Calculated properties

Nb2VC2 (space group C2/m)
functional: r2SCAN meta-GGA
room-temperature resistivity: 26.0 μΩ·cm

cubic Ba6ZrO8 (space group Fm-3m, cubic), conduction electrons
functional: r2SCAN with spin–orbit coupling
600 K Seebeck coefficient when doped to 1e+18 carriers per cubic centimeter: -590 μV/K
600 K Seebeck coefficient when doped to 1e+19 carriers per cubic centimeter: -394 μV/K
600 K Seebeck coefficient when doped to 1e+20 carriers per cubic centimeter: -223 μV/K
600 K Seebeck coefficient when doped to 1e+21 carriers per cubic centimeter: -107 μV/K

rhombohedral BiMg2ZrO6 (space group R3, rhombohedral)
functional: r2SCAN and HSE06
maximum e_33 over all directions: 0.70 C m⁻²
longitudinal d_max: 2.6 pC/N
highest piezoelectric d constant for shear deformation: 6.9 pC/N
hydrostatic piezoelectric strain coefficient (magnitude): 5.4 pC/N
piezoelectric voltage constant g_33 maximized over crystal orientation: 14.2 mV m/N
maximum thickness-mode electromechanical coupling coefficient k_t²: 1.3 %

rhombohedral YI3 (space group R-3, rhombohedral), conduction electrons
functional: HSE06 with spin–orbit coupling
900 K Seebeck coefficient when doped to 1e+18 carriers per cubic centimeter: -786 μV/K
900 K Seebeck coefficient when doped to 1e+19 carriers per cubic centimeter: -587 μV/K
900 K Seebeck coefficient when doped to 1e+20 carriers per cubic centimeter: -388 μV/K
900 K Seebeck coefficient when doped to 1e+21 carriers per cubic centimeter: -189 μV/K

monoclinic Bi(SO3)F (space group P2_1/m, monoclinic), valence-band holes
functional: HSE06 with spin–orbit coupling
600 K Seebeck coefficient when doped to 1e+18 carriers per cubic centimeter: 730 μV/K
600 K Seebeck coefficient when doped to 1e+19 carriers per cubic centimeter: 532 μV/K
600 K Seebeck coefficient when doped to 1e+20 carriers per cubic centimeter: 334 μV/K
600 K Seebeck coefficient when doped to 1e+21 carriers per cubic centimeter: 144 μV/K

beta-NaHSO4
functional: r2SCAN meta-GGA
average volume per atom: 11.8 Å³/atom

zinc-blende BeS (space group F-43m)
functional: r2SCAN meta-GGA
high-frequency dielectric constant ε_∞: 4.94
ionic part of the relative permittivity: 2.12
optical refractive index: 2.22
birefringence Δn: 0.000
reflectivity below the band gap: 0.144
electronic part of the polarisability (α_el): 3.91 Å³ per formula unit

orthorhombic MgZnHfO4 (space group Imma, orthorhombic), T = 600 K
functional: r2SCAN meta-GGA
κ_ph: 5.5 W/m-K
monoisotopic lattice thermal conductivity: 5.5 W/m-K
lattice thermal conductivity κ_L for 100 nm grains: 3.6 W/m-K
phononic thermal diffusivity: 1.6 mm²/s
heat capacity at constant volume (C_v): 3.32 MJ/(m³ K)
anharmonic phonon linewidth as a percentage of phonon frequency (weighted by heat capacity): 4.6